Simulation summary

monoclinic Sb₂SSe₂ (C2/m)
functional: rMS-RPBEl
photon energy at which the absorption coefficient reaches 10 μm⁻¹: 1.171 eV
reflectance at 589 nm: 55.88 %
refractive index n (λ = 589 nm): 5.251
Im(ñ) at 589 nm: 2.921
refractive index n (λ = 193 nm): 0.949
Im(ñ) at 193 nm: 1.621

TiZrTaSe₆, Co substitutional on Ti in a sheet, 1 in 4
functional: hybrid DFT (HSE06)
calculated largest gap near E_F: 0.357 eV
calculated energy separation between the highest filled and lowest empty states: 0.000 eV